Calculations on reacted BF3 (split into BF2 (on O) and F (on Si)) on dehydrated a-SiO2 (strained, exposed Si sites, 1.4 free OH nm⁻²) (coverage = 0.69/nm2) with r2SCAN on r2SCAN+rVV10 geometries (remark: one small patch, and a learned potential made the glass; the surface is metastable, as it has a lower form; other products may be lower) yield a change in the vacuum energy level from the adsorbate-free to the adsorbate-covered surface of 0.16 eV.